formula	symmetry	functional	remark	ΔE_mix vs. F4̄3m InSb and F4̄3m InAs [meV atom⁻¹]
In₄SbAs₃	No. 215	PBE	-	16.85
In₂SbAs	No. 115	r2SCAN+D3(BJ)	doubtful: it includes the strain energy of another functional's geometry	24.39